Simulation summary

UFe5Sn in Pnma | DFT-r2SCAN | U 6d orbital occupancy per atom 3.3 | centre of gravity of the occupied U 6d states with respect to the Fermi energy -2.76 eV | U 5f orbital occupancy per atom 3.0 | centre of gravity of the occupied U 5f states with respect to the Fermi energy -0.65 eV | Fe 3d orbital occupancy per atom 6.7 | centre of gravity of the occupied Fe 3d states with respect to the Fermi energy -2.48 eV
C$_{26}$H$_{18}$N$_{6}$PtS$_{4}$ in P$\bar{1}$, no. 2 | r²SCAN+rVV10 | H 1s orbital occupancy per atom 0.6 | centre of gravity of the occupied H 1s states with respect to the top of the valence band -7.29 eV | S 3p orbital occupancy per atom 4.2 | centre of gravity of the occupied S 3p states with respect to the top of the valence band -3.68 eV
VCrRbI$_{6}$ in P312, no. 149 | r²SCAN+U+rVV10 | I 5p orbital occupancy per atom 5.4 | centre of gravity of the occupied I 5p states with respect to the top of the valence band -2.25 eV
C32H16GeI2N8 in P-1 | r²SCAN+rVV10 | Ge 4s orbital occupancy per atom 0.9 | centre of gravity of the occupied Ge 4s states with respect to the top of the valence band -10.59 eV | Ge 4p orbital occupancy per atom 1.7 | centre of gravity of the occupied Ge 4p states with respect to the top of the valence band -6.46 eV | C 2p orbital occupancy per atom 2.7 | centre of gravity of the occupied C 2p states with respect to the top of the valence band -5.53 eV
GaTlFr$_{2}$Cl$_{6}$ in Fm$\bar{3}$m, no. 225 | r²SCAN+rVV10 | Tl 6s orbital occupancy per atom 1.9 | centre of gravity of the occupied Tl 6s states with respect to the top of the valence band -3.08 eV | Tl 6p orbital occupancy per atom 0.9 | Ga 4s orbital occupancy per atom 0.9 | centre of gravity of the occupied Ga 4s states with respect to the top of the valence band -7.84 eV | Ga 4p orbital occupancy per atom 1.6
PdY$_{6}$Se$_{3}$S$_{2}$ in C2/m, no. 12 | DFT-r2SCAN | Y 4d orbital occupancy per atom 2.1 | Pd 4d orbital occupancy per atom 9.2 | centre of gravity of the occupied Pd 4d states with respect to the Fermi energy -3.75 eV | Se 4p orbital occupancy per atom 4.6 | centre of gravity of the occupied Se 4p states with respect to the Fermi energy -4.90 eV | S 3p orbital occupancy per atom 4.6
Au4InBiSb2 in I4/mmm | DFT-r2SCAN | Au 5d orbital occupancy per atom 9.6 | centre of gravity of the occupied Au 5d states with respect to the Fermi energy -4.72 eV | In 5s orbital occupancy per atom 1.6 | centre of gravity of the occupied In 5s states with respect to the Fermi energy -5.05 eV | In 5p orbital occupancy per atom 1.9 | centre of gravity of the occupied In 5p states with respect to the Fermi energy -3.72 eV
GaIrSc$_{2}$ in P4/mmm, no. 123 | DFT-r2SCAN | Sc 3d orbital occupancy per atom 1.9 | centre of gravity of the occupied Sc 3d states with respect to the Fermi energy -2.63 eV | Ir 5d orbital occupancy per atom 8.1 | centre of gravity of the occupied Ir 5d states with respect to the Fermi energy -3.21 eV | Ga 4s orbital occupancy per atom 1.2 | centre of gravity of the occupied Ga 4s states with respect to the Fermi energy -6.73 eV
TiMgYS$_{4}$ in Imma, no. 74 | DFT-r2SCAN | Y 4d orbital occupancy per atom 1.8 | Ti 3d orbital occupancy per atom 2.6 | centre of gravity of the occupied Ti 3d states with respect to the top of the valence band -2.52 eV | S 3p orbital occupancy per atom 4.9 | centre of gravity of the occupied S 3p states with respect to the top of the valence band -3.41 eV
Pu$_{3}$CeBa$_{4}$O$_{12}$ in Cm, no. 8 | r²SCAN+U | Ba 5p orbital occupancy per atom 5.9 | centre of gravity of the occupied Ba 5p states with respect to the top of the valence band -12.33 eV | Ce 5d orbital occupancy per atom 1.5 | centre of gravity of the occupied Ce 5d states with respect to the top of the valence band -3.65 eV | Ce 4f orbital occupancy per atom 0.9 | centre of gravity of the occupied Ce 4f states with respect to the top of the valence band -2.34 eV
Ba2Pd4BiSb3 in P-4m2 | r²SCAN+rVV10 | Ba 5p orbital occupancy per atom 6.0 | centre of gravity of the occupied Ba 5p states with respect to the Fermi energy -13.46 eV | Pd 4d orbital occupancy per atom 9.4 | centre of gravity of the occupied Pd 4d states with respect to the Fermi energy -3.11 eV | Bi 6s orbital occupancy per atom 1.8 | centre of gravity of the occupied Bi 6s states with respect to the Fermi energy -11.05 eV
strontium monosilicide in Pnma, no. 62 | DFT-r2SCAN | Si 3p orbital occupancy per atom 3.6 | centre of gravity of the occupied Si 3p states with respect to the Fermi energy -2.57 eV
Pd$_{3}$NiCr in C2/c, no. 15 | DFT-r2SCAN | Cr 3d orbital occupancy per atom 4.9 | centre of gravity of the occupied Cr 3d states with respect to the Fermi energy -1.87 eV | Ni 3d orbital occupancy per atom 8.7 | centre of gravity of the occupied Ni 3d states with respect to the Fermi energy -1.97 eV | Pd 4d orbital occupancy per atom 9.3 | centre of gravity of the occupied Pd 4d states with respect to the Fermi energy -3.01 eV
RuNiYB$_{2}$ in I$\bar{4}$m2, no. 119 | DFT-r2SCAN | Y 4d orbital occupancy per atom 1.9 | centre of gravity of the occupied Y 4d states with respect to the Fermi energy -3.23 eV | Ni 3d orbital occupancy per atom 8.7 | centre of gravity of the occupied Ni 3d states with respect to the Fermi energy -2.78 eV | Ru 4d orbital occupancy per atom 7.3 | centre of gravity of the occupied Ru 4d states with respect to the Fermi energy -3.51 eV
VTi$_{5}$C$_{3}$ in Cmmm, no. 65 | DFT-r2SCAN | Ti 3d orbital occupancy per atom 2.8 | centre of gravity of the occupied Ti 3d states with respect to the Fermi energy -1.90 eV | V 3d orbital occupancy per atom 3.8 | centre of gravity of the occupied V 3d states with respect to the Fermi energy -1.94 eV | C 2p orbital occupancy per atom 3.4 | centre of gravity of the occupied C 2p states with respect to the Fermi energy -3.52 eV
Ba3MgMo2O9 in C2 | r²SCAN+U | Ba 5p orbital occupancy per atom 5.9 | centre of gravity of the occupied Ba 5p states with respect to the top of the valence band -11.91 eV | Mo 4d orbital occupancy per atom 3.5 | centre of gravity of the occupied Mo 4d states with respect to the top of the valence band -4.89 eV | O 2p orbital occupancy per atom 5.1 | centre of gravity of the occupied O 2p states with respect to the top of the valence band -3.62 eV